Simulation summary

[HSE] ordered Sc0.25In0.25Ga0.5BN2 (space group C2, no. 5) (remark: doubtful: it includes the strain energy of another functional's geometry): excess enthalpy over a mechanical mixture of I-4 InGaB2N4 and I-4 ScGaB2N4 = 4.084 meV atom⁻¹